Calculated properties

| crystal | symmetry | functional | remark | energy relative to the composition-weighted average of MgZn2SSe2 and MgZn2STe2 in their Imm2 forms [meV atom⁻¹] |
|---|---|---|---|---|
| Mg2Zn4S2Te3Se | C2 | optB88-vdW | doubtful: it includes the strain energy of another functional's geometry | -2.004 |
| MgZn2STeSe | C2 | r2SCAN+D3(BJ) | doubtful: it includes the strain energy of another functional's geometry | 8.12 |